Simulation summary

According to r²SCAN+U, orthorhombic Cs$_{2}$NiFeO$_{4}$ (space group Cmc2$_{1}$, No. 36) (remark: the magnetic order is undecided) has a magnetization M of 0.25 μB per atom. At the r²SCAN+rVV10 level, Ba7O4I6 (space group C2/m) shows a proportion of oxygen p states at the valence band edge of 83 %. At the DFT (r2SCAN) level, Ca2ZnH6 (space group Fm-3m) shows a formation energy from the elements of -0.38 eV atom⁻¹. According to r²SCAN+rVV10, NaCdAuO2 (space group C2/m) has a theoretical electronic band gap of 1.13 eV. According to DFT (PBE), tetragonal Li$_{3}$CoAl (space group P4mm, No. 99) has a formation energy from the elements of -0.18 eV atom⁻¹. At the r²SCAN+D4 level, monoclinic AgS (space group C2/m, No. 12) shows a ρ$_{calc}$ of 5.57 g/cm^3. According to DFT (r2SCAN), rhombohedral Zr$_{2}$Hg$_{3}$Cd$_{3}$ (space group R$\bar{3}$m, No. 166) has a bulk modulus B of 92 GPa. According to DFT (r2SCAN), Cs3Sn2Br7 (space group I4/mmm) has a ρ$_{calc}$ of 3.95 g/cm^3, an energy above the lowest-energy combination of other phases of 5 meV per atom and a cohesive energy of 2.96 eV atom⁻¹.